Computed values

crystal, space group, system, functional, remark, result
adsorbate-free Ir(111), -, "C atom (bonded to H, C and N, and to Ir of the surface; one of 2 alike) of intact adsorbed pyrrole, coverage 0.98 per nm²", r2SCAN+rVV10, -, bond length C-H 1.08 Å; bond length C-C 1.43 Å; bond length C-N 1.47 Å; bond length C-Ir (to the surface) 2.11 Å; height above the adsorbate-free surface's top heavy atom 2.1 Å
Ru(0001) surface with a 1/4 ML p(2×2) oxygen adlayer in hcp hollow sites, -, "C atom (bonded to 3 H and Al) of intact adsorbed AlMe3, coverage 0.99 per nm²", r2SCAN+rVV10, "partly dissociated, with a bond stretched by over 18%; at best metastable, as a reacted form is lower", bond length C-H 1.09 Å; bond length C-Al 1.95 Å; height above the adsorbate-free surface's top heavy atom 2.7 Å
amorphous SiO₂ surface with OH at an areal density of 4.1 nm⁻², -, "C atom (in a molecule with no bond to the surface; bonded to 3 H and C) of intact adsorbed Si(nPr)(OMe)3, coverage 0.69 per nm²", r2SCAN+rVV10, "one small patch, and a learned potential made the glass; the surface is metastable, as it has a lower form", bond length C-H 1.09 Å; bond length C-C 1.52 Å; height above the adsorbate-free surface's top heavy atom -1.7 Å
adsorbate-free W(110), -, "C atom (in C8H13Pt; bonded to H, 2 C and Pt) of reacted Pt(MeCp)Me3 (split into C8H13Pt (on W) and CH3 (on W)), coverage 0.88 per nm²", r2SCAN+rVV10, other products may be lower, bond length C-H 1.08 Å; shortest bond length C-C 1.39 Å; longest bond length C-C 1.46 Å; bond length C-Pt 2.28 Å; height above the adsorbate-free surface's top heavy atom 3.7 Å
AlN(101̄0) (clean surface), -, "C atom (in C4H12NSi; bonded to 3 H and Si; one of 2 alike) of reacted SiMe2(NMe2)2 (split into C4H12NSi (on Al and N) and C2H6N (on Al)), coverage 1.08 per nm²", r2SCAN+rVV10, other products may be lower, bond length C-H 1.09 Å; bond length C-Si 1.86 Å; height above the adsorbate-free surface's top heavy atom 2.8 Å
TiN(100) (clean surface), -, "C atom (bonded to 3 H and N; one of 2 alike) of intact adsorbed 1,3-dimethylimidazol-2-ylidene, coverage 0.86 per nm²", r2SCAN+rVV10, -, bond length C-H 1.09 Å; bond length C-N 1.45 Å; height above the adsorbate-free surface's top heavy atom 2.8 Å
bare (0001) surface of α-Al₂O₃, -, "C atom (bonded to 3 H and N; C-N 1.45 Å) of intact adsorbed ZrCp(NMe2)3, coverage 0.73 per nm²", r2SCAN+rVV10, "partly dissociated, with a bond stretched by over 18%; at best metastable, as a reacted form is lower", bond length C-H 1.10 Å; height above the adsorbate-free surface's top heavy atom 4.2 Å
bare Mo(110), -, "C atom (in C4H10AlO; bonded to 3 H and Al) of reacted AlMe2(OiPr) (split into C4H10AlO (on Mo) and CH3 (on Mo)), coverage 0.89 per nm²", r2SCAN+rVV10, other products may be lower, bond length C-H 1.09 Å; bond length C-Al 1.96 Å; height above the adsorbate-free surface's top heavy atom 4.1 Å
monoclinic HfO₂, #14, "hydrogen–carbon defect pair (Hᵢ–C_O), charge +3, at a 3-fold site of O, C1 symmetry", r²SCAN, -, bond length C-H (at the defect) 1.080 Å; net spin moment 0 μB
bare Si(100) in the p(2×2) buckled-dimer reconstruction, -, "C atom (bonded to H and 2 C; one of 2 alike) of intact adsorbed benzotriazole, coverage 0.85 per nm²", r2SCAN+rVV10, -, bond length C-H 1.08 Å; shortest bond length C-C 1.36 Å; longest bond length C-C 1.43 Å; height above the adsorbate-free surface's top heavy atom 3.3 Å
β-Si₃N₄(0001) slab terminated by 6.0 NH₂ and 6.0 NH per square nanometer of surface, -, "C atom (in C5H13O2Si; bonded to 3 H and C) of the adsorbed product of the step N-H* + Si(nPr)(OMe)3 → N-Si(nPr)(OMe)2* + MeOH, coverage 0.67 per nm²", r2SCAN+rVV10, the product may have lower forms, bond length C-H 1.09 Å; bond length C-C 1.52 Å; height above the adsorbate-free surface's top heavy atom 3.4 Å
gaseous triethylarsine (AsEt3), -, "C atom (bonded to 2 H, C and As; one of 3 alike), isolated molecule", r2SCAN+rVV10, -, bond length C-H 1.09 Å; bond length C-C 1.52 Å; bond length C-As 1.98 Å
pristine surface of amorphous InGaZnO₄, -, "C atom (bonded to 3 H and Al; one of 2 alike) of intact adsorbed AlMe2Cl, coverage 0.86 per nm²", r2SCAN+rVV10, "one small patch, and a learned potential made the glass; at best metastable, as a reacted form is lower", bond length C-H 1.09 Å; bond length C-Al 1.94 Å; height above the adsorbate-free surface's top heavy atom 2.5 Å
"bare NiSi(010), in the setting Pnma, whose b is the shortest axis", -, "C atom (bonded to H and C, and to Si of the surface; one of 2 alike) of intact adsorbed C2H2, coverage 0.89 per nm²", r2SCAN+rVV10, "the thin slab distorts; the surface is metastable, as it has a lower form", bond length C-H 1.09 Å; bond length C-C 1.35 Å; bond length C-Si (to the surface) 1.88 Å; height above the adsorbate-free surface's top heavy atom 1.7 Å
bare Co(0001), -, "C atom (bonded to 2 H, C and S) of intact adsorbed EtSH, coverage 1.19 per nm²", r2SCAN+rVV10, "at best metastable, as a reacted form is lower", bond length C-H 1.09 Å; bond length C-C 1.51 Å; bond length C-S 1.84 Å; height above the adsorbate-free surface's top heavy atom 3.2 Å
gaseous ethane (C2H6), -, "C atom (bonded to 3 H and C; one of 2 alike), isolated molecule", r2SCAN+rVV10, -, bond length C-H 1.09 Å; bond length C-C 1.52 Å